{"compound": "LaYRhCu", "space_group": "Amm2", "method": "r2SCAN", "ρλ along the worst axis [×10⁻¹⁶ Ω m²]": 22.5}
{"compound": "ordered Ba0.5Sr0.25Ca0.25Se", "space_group": "P2/m, no. 10", "method": "r2SCAN+rVV10", "conduction-band effective mass along the [10−1] axis [mₑ]": 0.39, "conduction-band effective mass along the [101] axis [mₑ]": 0.48, "electron m* (∥ b) [mₑ]": 0.48}
{"compound": "NbB3", "space_group": "C2/c, no. 15", "method": "r2SCAN", "real part of the relative permittivity at 633 nm": -3.4, "ε″(633 nm)": 20}
{"compound": "PrMoO4Br", "space_group": "P-1, no. 2", "method": "r2SCAN", "elastic modulus c45 [GPa]": -0.8, "elastic modulus c46 [GPa]": 0.0, "elastic modulus c56 [GPa]": 1.3}
{"compound": "LaAgBi2", "space_group": "P4/nmm, no. 129", "method": "r2SCAN+rVV10", "Fermi-level DOS projected onto La 5d orbitals (per eV per La atom)": 0.22, "Fermi-level DOS projected onto La 4f orbitals (per eV per La atom)": 0.098, "Fermi-level DOS projected onto Ag 4d orbitals (per eV per Ag atom)": 0.047, "Fermi-level DOS projected onto Bi 6s orbitals (per eV per Bi atom)": 0.017, "Fermi-level DOS projected onto Bi 6p orbitals (per eV per Bi atom)": 0.38}
{"compound": "TlCoCrCl6", "space_group": "C2, no. 5", "method": "r2SCAN+U+rVV10", "magnitude of the spin contribution to the cobalt magnetic moment in the presence of SOC [μB]": 2.66, "magnitude of the spin contribution to the chromium magnetic moment in the presence of SOC [μB]": 2.74}
{"compound": "K2TlNbBr8", "space_group": "P-1, no. 2", "method": "r2SCAN+rVV10", "3p orbital population per K atom (occupied states)": 6.0, "mean energy of the filled potassium 3p states measured from the valence band edge [eV]": -12.49, "6s orbital population per Tl atom (occupied states)": 1.9, "mean energy of the filled thallium 6s states measured from the valence band edge [eV]": -3.88, "6p orbital population per Tl atom (occupied states)": 0.8, "4d orbital population per Nb atom (occupied states)": 3.6}
{"compound": "ZrCuAuIn", "space_group": "F-43m, no. 216", "system": "197Au Mössbauer spectrum", "method": "r2SCAN", "Au Mössbauer ΔEQ [mm/s]": 0.00}